Calculated properties

PBE+U gives Mn$_{3}$OF$_{5}$ (space group C2/m) a length of lattice vector a of 9.416 Å, a length of lattice vector b of 7.133 Å, a lattice parameter c of 7.550 Å and a β angle of the conventional unit cell of 111.5 degrees.
GGA-PBE gives Sn$_{5}$Ge$_{7}$ (space group P3) an atomic volume of 29 Å3/atom.